Calculated properties

[r²SCAN] BaSrCa₅Bi₂SiO₆ in Cmcm, no. 63: modulus of rigidity (G) = 33 GPa, elastic modulus = 82 GPa
[the study of a defect in DD-RSH-CAM (with r2SCAN's lattice and size correction)] NaLiCdGeO₄ in Pc, no. 7, H interstitial defect: Hi donor transition level below the CBM, calculated with DD-RSH-CAM = 0.49 eV, defect acceptor level above the VBM (DD-RSH-CAM) = 5.57 eV, DD-RSH-CAM depth of the defect's deepest level from the nearer band edge = 0.49 eV, DD-RSH-CAM defect formation energy of the +1 hydrogen interstitial at the valence band edge (relative to gaseous H₂) = -3.75 eV